DFT results

## Nb5In (C2/m), (11-1) surface
DFT (r2SCAN) results
surface energy γ: 2.14 J/m2

## monoclinic Mg3Se2S (33-1) (No. 9)
r2SCAN+rVV10 results
surface energy γ: 0.68 J/m2

## orthorhombic GaAlN2 (010) (No. 33)
r2SCAN+rVV10 results
surface energy γ: 2.45 J/m2

## Zr4SiAs (P4/mcc), (101) surface
DFT (r2SCAN) results
surface energy γ: 1.92 J/m2

## monoclinic AgRhS2 (100) (No. 11)
DFT (r2SCAN) results
surface energy γ: 0.61 J/m2

## La2Pd4Al3 (Cmce), (150) surface
DFT (r2SCAN) results
surface energy γ: 1.16 J/m2

## monoclinic Ag2HgGeTeSe3 (110) (No. 8)
DFT (r2SCAN) results
surface energy γ: 0.24 J/m2

## orthorhombic Fe3Ni (110) (No. 65)
DFT (r2SCAN) results
surface energy γ: 2.54 J/m2